First-principles data

compound & symmetry & system & functional & remark & formation energy [eV] \\
\hline
Ga3In4P3As4 & Cm & neutral Ga_{As} (site 1 of 4), 42-site supercell, all Δμ = 0 relative to the elemental phases & PET-OMat-S (machine-learned potential) & - & 1.71 \\
Zr4GeP2 & P21/m & neutral Zr vacancy (next to 4 P), 28-atom cell, from the pure elements & optB88-vdW & doubtful: it includes the strain energy of another functional's geometry & 3.02 \\